Calculated properties

compound  symmetry  system  functional  remark  formation energy [eV]
Cu3Ga2Pd3  #47  Pd_Ga^0, 32 atoms per supercell, pure elements as reference  optB88-vdW  doubtful: it includes the strain energy of another functional's geometry  0.47
AgCa3Mg2  #12  Mg_Ca^0 (next to 3 Ag, 6 Ca and 5 Mg), 36 atoms per supercell, pure elements as reference  r²SCAN  -  0.35
TiCo4Cu  F-43m  neutral Ti-on-Cu antisite, 24-atom cell, from the pure elements  r²SCAN  doubtful  -1.14
Cu4GaGe  C2/m  neutral Ga vacancy, 24-atom cell, from the pure elements  r²SCAN  -  1.39